Task: estimate the r2SCAN+D3(BJ) result for Sn2S2SeTe (Pm).
Answer: V/N 26.2 A^3/atom

Task: estimate the HSE06 result for Te-site Br (site 3 of 4) in Mg3Zn5Se4Te4 (Pm, no. 6) (1 in 8) (remark: doubtful: it includes the strain energy of another functional's geometry).
Answer: substitutional energy 1.08 eV

Task: estimate the HSE06 result for the (11-20) surface of Hf4ZnAlN2 (P-6m2) (4.8 Å film).
Answer: workfunction 3.59 eV

Q: What does HSE06 give for the (101) surface of iron indium selenide (FeIn2Se4) (I-42m, no. 121) (5.1 Å film) (remark: doubtful: this k-mesh is coarse for a metal)?
A: The ionization energy is 6.36 eV.

Task: estimate the HISS result for the (10-10) surface of Fe2Co3Ge (P-3m1) (10.3 Å film).
Answer: density of states N(E) averaged over approximately E_F ± 0.2 eV 0.176 states/eV per atom, degree of spin polarisation around E_F 27.35 % and largest local spin magnetic moment μ_spin 3.352 μB

Task: estimate the LDA result for Rh-site Pt in RhZn7 (Fm-3m, no. 225) (1 in 4).
Answer: density of states N(E) averaged over approximately E_F ± 0.4 eV 0.285 states/eV per atom

Task: estimate the PET-OMAD-S (machine-learned potential) result for Zr2NbSi2 (P4/mbm, no. 127).
Answer: formation energy from the elements -0.93 eV atom⁻¹

Q: What does HSE06 give for the (101) surface of Ca5Mg4Y (P4/mmm) (11.4 Å film)?
A: The workfunction is 3.04 eV.

Q: What does AM05 give for Ni-site Au (site 1 of 2) in Ni2CuAl (I-4m2, no. 119) (1 in 16) (remark: doubtful: it includes the strain energy of another functional's geometry)?
A: The substitutional energy is 0.43 eV.

Q: What does HISS give for a (10-10)-cut slab of RhPdAs (about 11 Å thick (on the ordered crystal's own axes), with Pt for the outermost Pd)?
A: The workfunction is 5.13 eV.

Task: estimate the PBEsol result for Si-site Ag (site 2 of 2) in silica (SiO2) (Cc, no. 9) (1 in 12) (remark: doubtful: the cell isn't fully relaxed).
Answer: substitutional energy 12.42 eV

Q: What does AM05 give for AgNi2AsO6 (R3, no. 146)?
A: The largest local spin magnetic moment μ_spin is 1.383 μB.